Simulation summary

monoclinic Al9Ir2 (P2_1/c, monoclinic) by DFT-r2SCAN (remark: metallic, and in good metals electrons carry most of the heat) => bulk over shear modulus 1.52, longitudinal sound speed 6.29 km/s, transverse sound speed 3.72 km/s, mean sound speed 4.12 km/s, Debye temperature 486 K, minimum lattice thermal conductivity 1.2 W/(m K)